{"formula": "GaCuMgTe3", "sg": "#8", "case": "using the MgCuInTe3 cell parameters", "xc": "DFT (r2SCAN)", "theoretical minimum direct band gap [eV]": 0.460}
{"formula": "Hf4Se5S3", "sg": "Pm", "case": "Pm order with 54% unlike pairs", "xc": "HSE06+D3", "theoretical minimum direct band gap [eV]": 1.217}